DFT results

(101)-oriented TiSb₂ surface [I4/mcm, no. 140], 10.8 Å film | DFT (r2SCAN) | surface energy 0.95 J/m2